V_O near the a-HfO2/a-InGaZnO4 interface, 0.0 Å into the amorphous HfO2 from interface 1, at a site bonded to 2 Hf + 1 In + 1 Zn / TASK (remark: one site in one model; shallow levels aren't counted; includes a wider rearrangement of the stack; a lower structure may be missing) / stable charge state across the a-InGaZnO4 band gap 2 e
V_O with added F near the a-Al2O3/a-InGaZnO4 interface, 5.1 Å into the amorphous Al2O3 from interface 1 / HISS (remark: one site in one model; shallow levels aren't counted) / stable charge state across the a-InGaZnO4 band gap 1 e
V_O with added F near the a-SiO2/a-InGaZnO4 interface, 3.3 Å into the amorphous InGaZnO4 from interface 1 / HISS (remark: one site in one model; shallow levels aren't counted) / stable charge state across the a-InGaZnO4 band gap 1 e